Calculated properties

| compound | space group | method | remark | result |
|---|---|---|---|---|
| In4AsP2Te | Cmmm | DFT-HSE06 | - | enthalpy of formation -0.1 eV per atom |
| LuScV2O8 | I-4 | DFT-PBEsol | - | shear modulus (VRH average) 55.59 GPa; modulus of elasticity (Hill average) 150.1 GPa; highest Gamma-point phonon wavenumber of the calculated cell 823.7 cm-1; mixing enthalpy with respect to I41/a LuVO4 and I41/a ScVO4 5.741 meV/atom; Voigt-Reuss-Hill Poisson ratio ν_VRH 0.350; vL (polycrystal) 6.442 km s⁻¹ |
| Pd2RhSn | P4/mmm, no. 123 | RPA@PBEsol | doubtful: it includes the strain energy of another functional's geometry | enthalpy of formation -0.4 eV per atom |
| ScInNb2O8 | P2 | DFT-r2SCAN | - | S-wave velocity of the polycrystalline material 3.525 km s⁻¹; Debye temperature derived from elastic moduli 515.4 K |